DFT results

We ran PET-OMat-S+D3(BJ) (machine-learned potential) on orthorhombic As1 P1 Ru1 (space group Pmn21) and found that its formation energy per atom is -0.54 eV atom⁻¹. We ran r²SCAN on tetragonal Cu1 Mg1 Zn1 (space group I4mm) and found that its formation energy per atom is -0.09 eV atom⁻¹. We ran r²SCAN on RuRh3Ga4 (space group P4/mmm) and found that its formation energy per atom is -0.66 eV atom⁻¹. We ran SevenNet-0 (machine-learned potential) on tetragonal Ca1 F4 Mg1 (space group I41/a) and found that its formation energy per atom is -3.67 eV atom⁻¹. We ran PBEsol on triclinic Hg2 Mg4 S3 Te3 (space group P1) and found that its formation energy per atom is -0.76 eV atom⁻¹. When rhombohedral Pb4 S1 Se3 (space group R3m) is calculated with LDA, the formation energy per atom is -0.30 eV atom⁻¹. When Al2PSb (space group Cm) is calculated with HSE06, the formation energy per atom is -0.46 eV atom⁻¹. We ran WC on Ca3S2Se (space group P-3m1) (remark: doubtful: it includes the strain energy of another functional's geometry) and found that its formation energy per atom is -2.16 eV atom⁻¹. When cubic double perovskite Sr2AlNbO6 is calculated with LAK, the formation energy per atom is -3.28 eV atom⁻¹. When trigonal Al1 As1 S1 Si1 (space group P3m1) is calculated with LDA (remark: doubtful: it includes the strain energy of another functional's geometry), the formation energy per atom is -0.53 eV atom⁻¹. When cubic Au1 Ni1 (space group Pm-3m) is calculated with RPA@r²SCAN, the formation energy per atom is 0.07 eV atom⁻¹. We ran optB88-vdW on tetragonal Cs1 Mg1 Rb1 Se2 (space group I-4m2) and found that its formation energy per atom is -0.95 eV atom⁻¹. When tetragonal As4 Pd4 Zr3 (space group I-42m) is calculated with PBEsol, the formation energy per atom is -0.74 eV atom⁻¹. When trigonal S3 Se3 Sn2 Zr1 (space group P3m1) is calculated with r²SCAN (remark: doubtful: it includes the strain energy of another functional's geometry), the formation energy per atom is -0.84 eV atom⁻¹. When monoclinic Ge4 Mg1 O12 Zn3 (space group C2) is calculated with r²SCAN, the formation energy per atom is -1.89 eV atom⁻¹. We ran RPA@r²SCAN on trigonal As2 Ca1 O6 (space group P-31m) and found that its formation energy per atom is -2.06 eV atom⁻¹. When tetragonal Ag1 Au2 Cu1 Sc2 (space group I4/mmm) is calculated with LDA (remark: doubtful: it includes the strain energy of another functional's geometry), the formation energy per atom is -0.61 eV atom⁻¹. When YScInN3 (space group P3m1) is calculated with PET-OMAD-S (machine-learned potential), the formation energy per atom is -1.24 eV atom⁻¹. We ran LDA on Li2HgSe2 (space group I4/mmm) (remark: doubtful: it includes the strain energy of another functional's geometry) and found that its formation energy per atom is -0.71 eV atom⁻¹. When orthorhombic Ba1 Ca1 Ge4 Ni2 Ru2 (space group C222) is calculated with BEEF-vdW, the formation energy per atom is -0.45 eV atom⁻¹. When tetragonal Al1 Cd1 Mg1 Pt2 (space group I-4m2) is calculated with SevenNet-0 (machine-learned potential), the formation energy per atom is -0.51 eV atom⁻¹. When triclinic Cu2 Ge1 Se2 Te2 Zn1 (space group P1) is calculated with SevenNet-l3i5 (machine-learned potential), the formation energy per atom is -0.28 eV atom⁻¹. When rhombohedral Hg5 S2 Se2 Te1 (space group R3m) is calculated with r²SCAN+D3(BJ), the formation energy per atom is -0.21 eV atom⁻¹. We ran AM05 on ScHfPtZn (space group P4mm) and found that its formation energy per atom is -0.71 eV atom⁻¹.